DFT results

Q: What does the study of doping limits (r2SCAN, against HSE06's band edges) give for Be3N2 (Ia-3)?
A: The Fermi-level limit for hole doping, measured upward from the top of the valence band is 1.12 eV.

Task: estimate the the study of doping limits (r2SCAN, against HSE06's band edges) result for Na2SnS3 (C2/m).
Answer: Fermi-level limit for hole doping, measured upward from the top of the valence band 0.77 eV and n-type pinning energy below the CBM -0.11 eV

Task: estimate the the study of doping limits (r2SCAN+rVV10, against HSE06's band edges) result for Sr3GaP3 (Cmce, orthorhombic).
Answer: Fermi-level limit for hole doping, measured upward from the top of the valence band -0.15 eV and n-type pinning energy below the CBM -0.15 eV

Task: estimate the the study of doping limits (r2SCAN+rVV10, against HSE06's band edges) result for Sc3Te4I (Cm).
Answer: Fermi-level limit for hole doping, measured upward from the top of the valence band 0.46 eV and n-type pinning energy below the CBM -0.12 eV

Q: What does the study of doping limits (r2SCAN, against HSE06's band edges) give for Mg3BN3 (magnesium boron nitride) (P6_3/mmc, hexagonal)?
A: The Fermi-level limit for hole doping, measured upward from the top of the valence band is 0.42 eV, the n-type pinning energy below the CBM is -1.20 eV and the higher of the two doping limits, each measured into the gap from its band edge is 0.42 eV.

Task: estimate the the study of doping limits (r2SCAN, against HSE06's band edges) result for sulvanite-type copper tantalum selenide.
Answer: Fermi-level limit for hole doping, measured upward from the top of the valence band -0.52 eV and n-type pinning energy below the CBM 0.72 eV

Q: What does the study of doping limits (r2SCAN, against HSE06's band edges) give for NaHgF3 (R3c, rhombohedral)?
A: The Fermi-level limit for hole doping, measured upward from the top of the valence band is 0.53 eV and the n-type pinning energy below the CBM is 0.52 eV.

Q: What does the study of doping limits (r2SCAN, against HSE06's band edges) give for Zn2GaSe3Cl (P1, triclinic)?
A: The Fermi-level limit for hole doping, measured upward from the top of the valence band is 0.84 eV, the n-type pinning energy below the CBM is 0.96 eV and the min(n-type doping limit below CBM, p-type doping limit above VBM) is 0.84 eV.

Task: estimate the the study of doping limits (r2SCAN, against HSE06's band edges) result for orthorhombic dicalcium germanide.
Answer: Fermi-level limit for hole doping, measured upward from the top of the valence band -0.68 eV and n-type pinning energy below the CBM -0.52 eV

Q: What does the study of doping limits (r2SCAN+rVV10, against HSE06's band edges) give for Na3Cu3Se2S (Cmcm, orthorhombic)?
A: The Fermi-level limit for hole doping, measured upward from the top of the valence band is -1.37 eV and the n-type pinning energy below the CBM is 1.04 eV.

Q: What does the study of doping limits (r2SCAN+rVV10, against HSE06's band edges) give for CsLaSe2 (R-3m, rhombohedral)?
A: The Fermi-level limit for hole doping, measured upward from the top of the valence band is 0.13 eV and the n-type pinning energy below the CBM is -0.59 eV.

Q: What does the study of doping limits (r2SCAN, against HSE06's band edges) give for BaCdO2 (Pnma, orthorhombic)?
A: The Fermi-level limit for hole doping, measured upward from the top of the valence band is 0.40 eV and the n-type pinning energy below the CBM is -0.59 eV.

Q: What does the study of doping limits (r2SCAN, against HSE06's band edges) give for Ca3GaN3 (P6_3/m, hexagonal)?
A: The Fermi-level limit for hole doping, measured upward from the top of the valence band is 0.83 eV and the n-type pinning energy below the CBM is -1.18 eV.

Q: What does the study of doping limits (r2SCAN+rVV10, against HSE06's band edges) give for Mg4TeS3 (P-6m2)?
A: The Fermi-level limit for hole doping, measured upward from the top of the valence band is -0.84 eV and the n-type pinning energy below the CBM is 0.60 eV.

Q: What does the study of doping limits (r2SCAN+rVV10, against HSE06's band edges) give for CaBe2Sb2 (P-3m1, trigonal)?
A: The Fermi-level limit for hole doping, measured upward from the top of the valence band is -1.23 eV and the n-type pinning energy below the CBM is 0.40 eV.

Task: estimate the the study of doping limits (r2SCAN, against HSE06's band edges) result for Ruddlesden-Popper strontium orthotitanate (I4/mmm, tetragonal).
Answer: Fermi-level limit for hole doping, measured upward from the top of the valence band 0.91 eV and n-type pinning energy below the CBM -1.47 eV

Task: estimate the the study of doping limits (r2SCAN, against HSE06's band edges) result for CsYSe2 (P63/mmc).
Answer: Fermi-level limit for hole doping, measured upward from the top of the valence band -0.37 eV and n-type pinning energy below the CBM -0.78 eV

Task: estimate the the study of doping limits (r2SCAN, against HSE06's band edges) result for NaCuNb2O6 (C2/m, monoclinic).
Answer: Fermi-level limit for hole doping, measured upward from the top of the valence band 0.78 eV and n-type pinning energy below the CBM 1.18 eV

Task: estimate the the study of doping limits (r2SCAN, against HSE06's band edges) result for Ca2OsH6 (Fm-3m, cubic).
Answer: Fermi-level limit for hole doping, measured upward from the top of the valence band 0.88 eV and n-type pinning energy below the CBM -0.13 eV

Q: What does the study of doping limits (r2SCAN, against HSE06's band edges) give for Ba3AlN3 (P6_3/m, hexagonal)?
A: The Fermi-level limit for hole doping, measured upward from the top of the valence band is 0.32 eV and the n-type pinning energy below the CBM is -1.06 eV.

Task: estimate the the study of doping limits (r2SCAN+rVV10, against HSE06's band edges) result for BaSc2Te4 (Pnma, orthorhombic).
Answer: Fermi-level limit for hole doping, measured upward from the top of the valence band -0.81 eV and n-type pinning energy below the CBM -0.58 eV

Q: What does the study of doping limits (r2SCAN, against HSE06's band edges) give for GeO2 (germanium dioxide) (Pnma, orthorhombic)?
A: The Fermi-level limit for hole doping, measured upward from the top of the valence band is 1.14 eV and the n-type pinning energy below the CBM is -0.73 eV.

Task: estimate the the study of doping limits (r2SCAN, against HSE06's band edges) result for RbYZnSe3 (Cmcm).
Answer: Fermi-level limit for hole doping, measured upward from the top of the valence band -0.13 eV and n-type pinning energy below the CBM 0.61 eV

Task: estimate the the study of doping limits (r2SCAN+rVV10, against HSE06's band edges) result for tetragonal thallium indium diselenide (I4/mcm, tetragonal).
Answer: Fermi-level limit for hole doping, measured upward from the top of the valence band -0.67 eV and n-type pinning energy below the CBM -0.19 eV